First-principles data

r²SCAN run on Zn2IrBa3 (space group Pnma) finished: N(E_F) with SOC = 0.76 per eV per atom
r2SCAN+rVV10 run on Bi4ZrScY2 (space group P2/m) finished: N(E_F) with SOC = 0.40 per eV per atom
r²SCAN run on Au4Mg7Ca3 (space group C2/m) finished: N(E_F) with SOC = 0.46 per eV per atom
r²SCAN run on CuWTi2 (space group P4/mmm) finished: N(E_F) with SOC = 0.96 per eV per atom, SOC-corrected cohesive energy = 5.24 eV atom⁻¹
r²SCAN run on Gd2YPt2CuIn3 (space group Amm2) finished: N(E_F) with SOC = 0.52 per eV per atom
r2SCAN+rVV10 run on Hf4SiTe5 (space group C2/m) finished: N(E_F) with SOC = 0.42 per eV per atom
r²SCAN run on InHf3C2 MAX phase finished: N(E_F) with SOC = 0.24 per eV per atom
r²SCAN run on CaAu8Zn4 (space group I4/mmm) finished: N(E_F) with SOC = 0.29 per eV per atom
r²SCAN run on TaLa2N3 (space group C2/c) finished: N(E_F) with SOC = 0.16 per eV per atom, SOC-corrected cohesive energy = 6.44 eV atom⁻¹
r²SCAN run on SnIr6La12 (space group Im-3) finished: N(E_F) with SOC = 0.53 per eV per atom
r²SCAN run on ordered Sr0.5Ca0.5Pt (space group P-6m2) finished: N(E_F) with SOC = 0.32 per eV per atom
r²SCAN run on Pd9Cu2Bi (space group P4/mmm) finished: N(E_F) with SOC = 0.83 per eV per atom
r²SCAN run on AuMo2Nb3 (space group P4/mmm) finished: N(E_F) with SOC = 0.95 per eV per atom
r²SCAN run on Sc6RhBi2 (space group P-62m) finished: N(E_F) with SOC = 0.60 per eV per atom
r²SCAN run on AlAuPt2 (space group P4/mmm) finished: N(E_F) with SOC = 0.16 per eV per atom
r²SCAN run on In5Au (space group C2/m) finished: N(E_F) with SOC = 0.43 per eV per atom
r²SCAN run on Pt4Ni3Cr2 (space group C2/m) finished: N(E_F) with SOC = 0.93 per eV per atom, SOC-corrected cohesive energy = 4.81 eV atom⁻¹
r²SCAN run on Rb2AgPbF6 (space group Fm-3m) finished: N(E_F) with SOC = 0.15 per eV per atom
r²SCAN run on TiRhPt6 (space group P4/mmm) finished: N(E_F) with SOC = 1.20 per eV per atom, SOC-corrected cohesive energy = 5.55 eV atom⁻¹
r²SCAN run on Zn2Au6Cr (space group P-1) finished: N(E_F) with SOC = 0.30 per eV per atom
r²SCAN run on YRe2 (space group P63/mmc) finished: N(E_F) with SOC = 0.69 per eV per atom
r²SCAN run on Sn2Zn2Sr3 (space group Immm) finished: N(E_F) with SOC = 0.38 per eV per atom
r²SCAN run on Cu5PtSc6 (space group Cmmm) finished: N(E_F) with SOC = 0.59 per eV per atom, SOC-corrected cohesive energy = 4.52 eV atom⁻¹
r²SCAN run on Ti4AlSb (space group C2/m) finished: N(E_F) with SOC = 0.68 per eV per atom